Computed values

rev-vdW-DF2 predicts that Rh(EtCp)(CO) adsorbed on Rh(111) has a net Bader charge on the adsorbate of 0.12 e, a work function change on adsorption (one adsorbate per 1.57 nm²) of -0.80 eV and a highest harmonic wavenumber of the adsorbate of 3158 cm-1.
r²SCAN+rVV10 predicts that SiCl4 adsorbed on the clean β-Mo2N(001) surface (coverage 0.69 per nm², intact) (remark: partly dissociated, with a bond stretched by over 18%; the surface is metastable, as it has a lower form; at best metastable, as a reacted form is lower in r2SCAN+rVV10) has a net Bader charge on the adsorbate of -1.13 e and a work function change on adsorption of 0.74 eV.
r²SCAN+rVV10 predicts that BuPO3H2 adsorbed on bare Ru(0001) (coverage 0.63 per nm², intact) has a net Bader charge on the adsorbate of -0.03 e and a work function change on adsorption of -0.87 eV.
r²SCAN+rVV10 predicts that ClF3 on the clean, siloxane-closed (0001) surface of α-quartz SiO2 (coverage 0.70 per nm², intact) has a net Bader charge on the adsorbate of -0.02 e and a vacuum level shift on adsorption of 0.17 eV.